Task: estimate the SG4 result for NiCdC6N6 [Fm-3m].
Answer: bulk modulus 47 GPa

Task: estimate the DFT (r2SCAN) result for Sr3CaO4 [Cmmm].
Answer: bulk modulus 98 GPa